Formula; Functional; Remark; Zero-frequency dielectric constant
amorphous In79Sn12Al9 oxide; r²SCAN; a learned potential made the glass; 15.470
amorphous (TiO2)0.76(Al2O3)0.17(SiO2)0.07; r²SCAN; a learned potential made the glass; 19.323
amorphous Ge17As13Te27Se43 (at.%); r²SCAN; a learned potential made the glass; 13.177
amorphous (ZnO)0.7(SnO2)0.21(WO3)0.09; r²SCAN; a learned potential made the glass; 15.085
amorphous Ta56Hf23Al15Ti6 oxide; r²SCAN; a learned potential made the glass; 15.362
amorphous Si89Ca11 oxynitride with 27% N; r²SCAN; a learned potential made the glass; 5.940
amorphous (ZnO)0.455(Ga2O3)0.136(SiO2)0.239(SnO2)0.17; r²SCAN; a learned potential made the glass; 10.143
amorphous (SnO2)0.686(In2O3)0.183(GeO2)0.13; r²SCAN; a learned potential made the glass; 14.040
amorphous SiO2–MgO (95 mol% SiO2, 5 mol% MgO); r²SCAN; a learned potential made the glass; 4.018
amorphous C54Si46 (density 2.598 g/cm³); r²SCAN; a learned potential made the glass; 11.237
amorphous Si0.66B0.25Zr0.09O1.43N0.29; r²SCAN; a learned potential made the glass; 5.149
amorphous (Al2O3)0.342(TiO2)0.483(HfO2)0.174; r²SCAN; a learned potential made the glass; 14.497